Computed values

Compound & Symmetry & Case & Theory & Computed max. energy gap near E$_F$ [eV] & Computed occupied-unoccupied gap [eV] \\
\hline
S1 Se2 Te1 Zn4 & P3m1 & - & HSE06@PBE & 1.105 & 1.105 \\
Cd1 Se1 Te1 Zn1 & Cm & neutral selenium vacancy (next to 3 Cd and 1 Zn), supercell of 24 atoms & rev-vdW-DF2 & 0.262 & 0.262 \\